Simulation summary

r²SCAN predicts that AuCuPtMg3Y3 (P-6) has a computed fundamental gap including spin–orbit effects of 0.00 eV.

r2SCAN+rVV10 gives Ba2FeS3 (Pnma) an elastic constant C44 of 26.3 GPa, an elastic constant C55 of 31.8 GPa and an elastic constant C66 of 26.9 GPa.

r²SCAN gives MgZr2Co2 (P4/mbm) an absorption cross section per unit volume of a small sphere in water from 400 to 700 nm of 13 μm²/μm³ and an absorption cross section per unit volume of a small sphere in water from 700 to 1350 nm of 4.8 μm²/μm³.

r2SCAN+rVV10 gives IrSbSe4 (C2/m) a b-axis electron effective mass of 0.52 m₀, a m_e* (17° from c*) of 0.63 m₀ and an electron effective mass at 17° from the a axis of 1.2 m₀.